amorphous Al2O3 on amorphous InGaZnO4, Al atom (bonded to 5 O at 1.79 to 2.04 Å; 1.9 Å from the defect's centre; 5.0 Å into the amorphous Al2O3 from the interface) at an O vacancy (charge 0; 4.3 Å into the amorphous Al2O3 from the interface) in a stack by HSE06 (remark: one small model of the interface) → net charge on Al from ground-state IAO population analysis 1.15 e